DFT results

Within r²SCAN+U, a random substitutional alloy of Ni$_{0.125}$Mg$_{0.875}$TiO$_{3}$ (space group No. 148) is found to have an average sphere-integrated spin moment magnitude per Ni atom of 1.69 Bohr magnetons.